Simulation summary

[PBE0-D3(BJ)/SMD//B3LYP-D4 with 12 explicit outer waters] ligand substitution reaction [In(H2O)6]³⁺ + NH2OH → [In(NH2OH)(H2O)5]³⁺ + H2O in water, ligand, in any protonation state: hydroxylamine (remark: the same calculation in ωB97M-V/SMD missed its lab check; the method's mean absolute error on like measurements is 2.2 log units): log10 of the binding constant at 25 °C = 4.0
[PBE0-D3(BJ)/SMD//B3LYP-D4 with no outer waters] the aqueous equilibrium [Ga(H2O)6]³⁺ + H2PO4⁻ ⇌ [Ga(H2PO4)(H2O)5]²⁺ + H2O, ligand, in any protonation state: phosphate (remark: the same calculation in ωB97M-V/SMD missed its lab check; the method's mean absolute error on like measurements is 8.8 log units): log10 of the binding constant at 25 °C = 11.9
[ωB97M-V/SMD//B3LYP-D4 with 12 explicit outer waters] the aqueous equilibrium [Pd(NH2OH)(H2O)3]²⁺ + NH2OH ⇌ [Pd(NH2OH)2(H2O)2]²⁺ + H2O, ligand, in any protonation state: hydroxylamine (remark: this method missed its lab check; the method's mean absolute error on like measurements is 1.8 log units; a structure keeps a stray imaginary mode): log10 of the binding constant at 25 °C = 9.7, standard Gibbs energy of reaction at 25 °C = -55.6 kJ/mol
[r²SCAN-D4/SMD//B3LYP-D4 with 12 explicit outer waters] reaction [Al(H2O)6]³⁺ + NCS⁻ ⇌ [Al(NCS)(H2O)5]²⁺ + H2O in aqueous solution, ligand, in any protonation state: thiocyanate (remark: the same calculation in ωB97M-V/SMD missed its lab check; the method's mean absolute error on like measurements is 1.9 log units): log10 of the binding constant at 25 °C = 0.9